| Formula | Symmetry | Case | Method | Remark | DFT-r2SCAN reaction barrier for H2S dissociation starting from the free molecule and clean surface [eV] |
|---|---|---|---|---|---|
| RbNa2Pd3P2 | R-3m, rhombohedral | (0001) surface plane | r2SCAN | on (0001), with the saddle 0.51 eV below the gas | 0.00 |
| Co2NiSn3 | Cmmm, orthorhombic | (001) surface plane | r2SCAN | on the Co2NiSn side of (001), with the saddle 0.34 eV below the gas | 0.00 |